Simulation summary

amorphous Ta3N5, reaction Ta-N + NH3 → Ta-NH2 + H-N of one molecule with one Ta-N bond, at one 2.06 Å bond picked as typical, with the attacked Ta bonded to 5 N, and the leaving N to 4 Ta at angles of 100°, 112° and 134° to the bond, with the molecule beside it, before it reacts by r2SCAN+rVV10 (remark: a learned potential made the glass; other bonds change too) → atoms-in-molecules (AIM) charge on the Ta undergoing attack 2.55 e, partial charge (Bader) on the leaving N -1.61 e, partial charge (Bader) on the molecule's N -1.31 e, atoms-in-molecules (AIM) net charge of the transferred hydrogen 0.46 e